First-principles data

## the gas-phase ion-pair formation e⁻ + SnCl2(OMe2) → SnCl2⁻ + Me2O⁺ + e⁻
CCSD(T)//ωB97X-D3(BJ) results
remark: not checked against measurements
thermochemical threshold energy at 0 K: 9.12 eV

## clean Rh(111), W atom (in F5W; bonded to 5 F, and to Rh of the surface) of the adsorbed product of the step WF6 → WF5* + F*, adsorbate coverage of 1.01 per nm²
r2SCAN on r2SCAN+rVV10 geometries results
remark: the product may have lower forms
Bader charge of W (ground state): 2.86 e
Bader charge of W (with the core hole, counting its charge): 2.47 e
adsorbate's gain of Bader electrons with the core hole (which overstates the charge transfer): 1.19

## alpha-Al₂O₃, C(O)-La(Al) associate, charge -1, spin 1/2, about C1 symmetry, nucleus: O with 4 Al at 1.85 to 1.95 Å, 2.67 Å from the atom with the most spin
r2SCAN on HSE06 geometries results
quadrupole coupling eQVzz/h of ¹⁷O: 1.99 MHz
net spin on the atom (in its Voronoi cell): 0.025 electrons

## bimolecular gas-phase exchange ZrCl₄ + SiF₄ → ZrCl₃F + SiClF₃
CCSD(T)//ωB97X-D3(BJ) results
remark: not checked against measurements; part of the path wasn't followed, so the barrier may be higher; its basis overbinds saddles with such heavy atoms, so the barrier is probably too low
transition-state enthalpy at 298 K (relative to the separated reactants, singlet path): 76.0 kJ/mol

## reaction Ti(CH3)2Cp2(g) + 2 SiHCl3(g) + 18 H2(g) → TiSi2(s) + 12 CH4(g) + 6 HCl(g)
RPBE//rev-vdW-DF2 results
remark: this method missed its lab check, putting depositions too far uphill
electronic reaction energy: -10.61 eV
reaction free energy with each gas at 1 bar (200 °C): -7.31 eV
reaction free energy with each gas at 1 bar (300 °C): -7.11 eV
reaction free energy with each gas at 1 bar (400 °C): -6.86 eV

## HfSiO₄ (I4₁/amd), Mn(Hf), charge +2, spin 5/2, about Cs symmetry, nucleus: O with 1 Si at 1.66 Å, 1 Mn at 1.85 Å and 1 Hf at 2.21 Å, 1.85 Å from the atom with the most spin
r2SCAN on HSE06 geometries results
net spin on the atom (in its Voronoi cell): -0.013 electrons

## tetragonal SrTiO₃ (I4/mcm), Mo(Ti), charge -1, spin 3/2, about C4h symmetry
PBEsol on HSE06 geometries results
remark: some of the distortion may be the host's own
net spin on all the Mo atoms: 1.37 electrons
net spin on all the O atoms: 0.42 electrons
net spin on all the Sr atoms: 0.05 electrons
net spin on all the Ti atoms: 1.16 electrons

## α-cristobalite SiO₂(101) surface with 4.9 single silanol groups per nm², band of the bend of OH bonded to Sn (the lower in wavenumber of 2 such; 2 modes per cell) at the reacting site before the step Sn-O-H* + HfCl4 → Sn-O-HfCl3* + HCl (earlier: SnCl4 binds at O-H and loses Cl as HCl, then H2O replaces the grafted group's Cl with OH, releasing HCl (three times)), cell area 1.6 nm²
rev-vdW-DF2 results
remark: such values missed their lab check in r2SCAN+rVV10
harmonic wavenumber (intensity-weighted mean): 869 cm-1

## CH₂CHCH(CH₂)O_ads on iridium (100)
rev-vdW-DF2 results
remark: this method missed its lab check
formation energy (against CH4(g), H2O(g) and H2(g)): 2.61 eV

## aqueous Si-Cl hydrolysis on post-halogen-etch Si (Si(SiH₃)₃-Cl cluster) with H₃O⁺ as the acid, 2 added explicit waters, c(etchant) = 1 mol/L, along the associative path
ωB97M-V/C-PCM//B3LYP-D4 results
remark: this method missed its lab check; no saddle was found, so a constrained structure stands in for it; probably too high, as the hydronium must stay beside the bond
Gibbs energy of the first transition state relative to the separated reactants (Si-O forms, 25 °C): 91.9 kJ/mol
Gibbs energy of the second transition state relative to the separated reactants (Si-Cl breaks and H transfer, 25 °C): 95.2 kJ/mol

## sinoite (Si₂N₂O), Al(Si)-B(Si) associate, lowest-energy configuration for each charge state
DD-r2SCAN results
remark: the supercell may bias an open shell's anisotropy; not checked against measurements
lowest principal value of the elastic dipole (positive if it expands the crystal) (charge 0): -5.5 eV
middle principal value of the elastic dipole (positive if it expands the crystal) (charge 0): 0.1 eV
highest principal value of the elastic dipole (positive if it expands the crystal) (charge 0): 0.7 eV

## non-crystalline In-Zn oxide of metal composition In:Zn = 1:5, O atom (neighbours Zn at 1.95 Å (which has 4 O), Zn at 1.98 Å (4 O), In at 2.13 Å (5 O), In at 2.28 Å (5 O); 2.48 Å from the defect) at an O vacancy (charge 0; the missing O was bonded to 2 In and 2 Zn; nearest metals Zn at 1.7 Å, In at 1.9 Å, In at 2.3 Å, Zn at 2.3 Å and Zn at 2.9 Å)
HSE06 on r2SCAN geometries results
remark: such values missed their lab check; a learned potential made the glass; it may ionize in a larger cell
quadrupole coupling C_Q of ¹⁷O: -1.73 MHz
field-gradient asymmetry η: 0.09